First-principles data

When the reaction CH2OH* → HCHO* + H* on Si-terminated hexagonal MoSi2(10-11) is calculated with harmonic transition-state theory on RPBE//rev-vdW-DF2, the log10 of the reverse rate coefficient in s⁻¹ per surface site at 300 °C, for unit coverages of the reacting species is 0.1.
When the reaction Ti(C6H6)2* → Ti(cyclo[CCHCHCHCHCH])(C6H6)* + H* on Al-terminated Al3Ti(110) is calculated with harmonic transition-state theory on RPBE//rev-vdW-DF2 (remark: the barrier may be too low, as DFT didn't follow the whole path), the log10 of the reverse rate coefficient in s⁻¹ per surface site at 300 °C, for unit coverages of the reacting species is 5.8 and the log10 γ at 300 °C, γ = reaction probability per gas-surface collision is -12.9.
When the MoO(CH$_{3}$)Cl$_{3}$* fragmentation step giving MoOCl$_{3}$* + CH$_{3}$* on an Mo(110) slab is calculated with harmonic transition-state theory on RPBE//rev-vdW-DF2 (remark: a lower path, on which other bonds change too, may exist; a reactant or product has no intact minimum), the log10 of the reverse rate coefficient in s⁻¹ per surface site at 300 °C, for unit coverages of the reacting species is 1.1.
When the reaction Ru(EtCp)(dmpd)* + H* → Ru(EtCp)* + Hdmpd* on Ru(0001) (Hdmpd: 2,4-dimethyl-1,3-pentadiene, dmpd: 2,4-dimethylpentadienyl) is calculated with harmonic transition-state theory on rev-vdW-DF2 (remark: this method missed its lab check on barriers; the path may rise further; only an estimate, as no saddle converged), the log10 of the reverse rate coefficient in s⁻¹ per surface site at 300 °C, for unit coverages of the reacting species is -15.9.
When the reaction Al(dmap)Cl2* → Al(dmap)Cl* + Cl* on Al/Ni-terminated NiAl(110) (dmap: 1-dimethylamino-2-propoxide) is calculated with harmonic transition-state theory on RPBE//rev-vdW-DF2 (remark: the saddle has no imaginary mode on a rigid slab), the log10 of the reverse rate coefficient in s⁻¹ per surface site at 300 °C, for unit coverages of the reacting species is 13.1 and the log10 γ at 300 °C, γ = reaction probability per gas-surface collision is -5.7.
We ran harmonic transition-state theory on r2SCAN+rVV10//rev-vdW-DF2 on the reaction BH2I* → BHI* + H* on Cu(111) (remark: the same calculation in rev-vdW-DF2 missed its lab check on barriers; only an estimate, as no saddle converged; a reactant or product has no intact minimum) and found that its log10 of the reverse rate coefficient in s⁻¹ per surface site at 300 °C, for unit coverages of the reacting species is 2.8.
When dissociation of adsorbed CNH$_{2}$ into CNH* and H* on Si-terminated C54 TiSi$_{2}$(111) is calculated with harmonic transition-state theory on rev-vdW-DF2 (remark: this method missed its lab check on barriers; the surface itself rearranges), the log10 of the reverse rate coefficient in s⁻¹ per surface site at 300 °C, for unit coverages of the reacting species is 5.1.
We ran harmonic transition-state theory on optB88-vdW//rev-vdW-DF2 on Al(C2H5)3(ads) + TiI4(ads) → Al(C2H5)3I(ads) + TiI3(ads) on Al-terminated γ-TiAl(110) (remark: the same calculation in rev-vdW-DF2 missed its lab check on barriers; only an estimate, as no saddle converged) and found that its log10 of the reverse rate coefficient in s⁻¹ per surface site at 300 °C, for unit coverages of the reacting species is 1.1.